Computed values

Crystal & System & Method & Remark & l = 0 component of the spin population in the atom's PAW augmentation sphere [electrons] & p-orbital spin population in the atom's PAW sphere [electrons] & d spin density integrated over the atom's PAW sphere [electrons] \\
\hline
amorphous InGaZnO4 generated with a cooling rate of 270 K/ps & Zn atom (neighbours O at 1.92, 1.97 and 2.02 Å; nearest metal Zn at 2.79 Å; 2.13 Å from the defect) at an O vacancy (charge +1; the missing O was bonded to 1 In, 1 Ga and 2 Zn; nearest metals Ga at 1.8 Å, Zn at 2.1 Å, In at 2.3 Å, Zn at 2.7 Å and Ga at 3.5 Å) & LAK on r2SCAN geometries & a learned potential made the glass; it may ionize in a larger cell; this form is never the stable one in HSE06 & 0.029 & 0.032 & 0.007 \\